DFT-r2SCAN gives Ti4CoCu8Al3 (space group P4/mmm) (+0.8% biaxial strain in the (001) plane) (remark: doubtful) a strain energy per atom of 0.724 meV per atom and a half-trace of the in-plane stress tensor (compression negative) of 0.991 GPa.

SevenNet-l3i5 (machine-learned potential) predicts that NbW3Ni4Ge4 (space group Pm) (+1.5% biaxial strain in the (001) plane) has a strain energy per atom of 3.730 meV per atom and a half-trace of the in-plane stress tensor (compression negative) of 2.819 GPa.

EV93 predicts that cubic BaTiPb2O6 (space group #216) (remark: doubtful) has a harmonic mean of the directional hole effective masses of 1.791 mₑ.

DFT-PBE gives tetragonal Ba2Co4Cu2As5 (space group #139) a formation energy of -0.45 eV atom⁻¹.

DFT-r2SCAN predicts that hexagonal Hf3Ti3CoSb2 (space group #189) has an electronic DOS in a window of about ±0.2 eV centered on the Fermi energy of 0.674 states/eV per atom, a Hill-averaged shear modulus GH of 71.83 GPa, a Young's modulus E in the Hill approximation of 182.1 GPa, an elastic modulus C11 of 234.1 GPa, an elastic modulus C12 of 104.9 GPa and an elastic modulus C13 of 75.96 GPa.

SevenNet-l3i5 (machine-learned potential) gives stolzite (PbWO4) (+0.5% uniaxial strain along [001]) a strain energy per atom of 0.070 meV per atom and a longitudinal stress in uniaxial tension (+) or compression (−) of 0.281 GPa.

r²SCAN+SOC predicts that cubic CoAg3 (space group #221) has an electronic DOS in a window of about ±0.2 eV centered on the Fermi energy of 0.302 states/eV per atom, a largest local magnetic moment (spin contribution) of 1.993 μ_B and a largest orbital moment magnitude on any atom of 0.075 μ_B.

EAM (force field) predicts that WMo4Ni (space group P3m1) has an elastic modulus C44 of 43.96 GPa, a Poisson's ratio (Voigt–Reuss–Hill average) of 0.334, a longitudinal wave velocity of the polycrystalline aggregate of 4.226 km s⁻¹, a polycrystalline transverse sound velocity of 2.111 km s⁻¹ and a Debye temperature from elastic constants of 276.9 K.